{"compound": "SnP4O12", "space_group": "C2/c", "method": "r2SCAN", "average volume of tin atoms by Bader partitioning [Å3]": 9.3, "average volume of phosphorus atoms by Bader partitioning [Å3]": 2.8, "average volume of oxygen atoms by Bader partitioning [Å3]": 15.0}
{"compound": "Cu6ScY5", "space_group": "Immm", "method": "r2SCAN", "average volume of yttrium atoms by Bader partitioning [Å3]": 16.6, "average volume of scandium atoms by Bader partitioning [Å3]": 12.2, "average volume of copper atoms by Bader partitioning [Å3]": 24.3}
{"compound": "InAu2Ba", "space_group": "P63/mmc", "method": "r2SCAN", "average volume of barium atoms by Bader partitioning [Å3]": 28.7, "average volume of gold atoms by Bader partitioning [Å3]": 29.0, "average volume of indium atoms by Bader partitioning [Å3]": 24.6}
{"compound": "RuAg6Cl12", "space_group": "R-3", "method": "r2SCAN+rVV10", "average volume of silver atoms by Bader partitioning [Å3]": 18.7, "average volume of ruthenium atoms by Bader partitioning [Å3]": 12.4, "average volume of chlorine atoms by Bader partitioning [Å3]": 25.3}
{"compound": "AuPt2Ni", "space_group": "R-3m", "method": "r2SCAN", "average volume of nickel atoms by Bader partitioning [Å3]": 10.3, "average volume of platinum atoms by Bader partitioning [Å3]": 16.6, "average volume of gold atoms by Bader partitioning [Å3]": 16.4}
{"compound": "Pd3SrAs2", "space_group": "C2/m", "method": "r2SCAN", "average volume of strontium atoms by Bader partitioning [Å3]": 17.7, "average volume of palladium atoms by Bader partitioning [Å3]": 18.7, "average volume of arsenic atoms by Bader partitioning [Å3]": 19.7}
{"compound": "Ca2SiO4", "space_group": "C2/c", "method": "r2SCAN", "average volume of calcium atoms by Bader partitioning [Å3]": 12.2, "average volume of silicon atoms by Bader partitioning [Å3]": 2.9, "average volume of oxygen atoms by Bader partitioning [Å3]": 16.8}
{"compound": "TlBS2", "space_group": "R-3m", "method": "r2SCAN", "average volume of thallium atoms by Bader partitioning [Å3]": 30.9, "average volume of boron atoms by Bader partitioning [Å3]": 3.7, "average volume of sulfur atoms by Bader partitioning [Å3]": 25.4}